DFT results

Calculations on an O atom (neighbours Zn at 1.94 Å (which has 4 O), Zn at 1.98 Å (4 O), Zn at 1.99 Å (5 O), Zn at 2.15 Å (4 O); 3.55 Å from the defect) at an O vacancy (charge 0; the missing O was bonded to 4 Zn; nearest metals Zn at 1.5 Å, Zn at 1.9 Å, Zn at 2.2 Å, Zn at 2.3 Å and Zn at 3.3 Å) in amorphous indium zinc oxide with an atomic In:Zn ratio of 1:3 (broadening = 1 eV, energy calibrated to expt. ZnO peak) with r2SCAN with half a core hole (remark: not checked against measurements; a learned potential made the glass; includes a lasting rearrangement of the glass) yield a maximum cross-section σ_max of the 1st of 2 O K-edge absorption peaks of 1.20 Mb and a X-ray absorption cross-section σ at the 2nd of 2 O K-edge peaks of 0.98 Mb.